DFT results

Task: estimate the HSEsol result for Mg2Ir4InGe3 (magnesium iridium indium germanide) (P-4m2, tetragonal).
Answer: volume 17.2 Å³/atom

Q: What does PET-OMat-S (machine-learned potential) give for RhIn2 intermetallic (Fm-3m, cubic)?
A: The wavenumber of the lowest-lying optical phonon at the Brillouin zone centre (negative if imaginary) is 135.3 1/cm.